Computed values

With r2SCAN+rVV10, we obtain for interstitial Mg in rock-salt PbSe [Fm-3m] a Bader charge of the Mg atom (defect charge +2) of 1.64 e.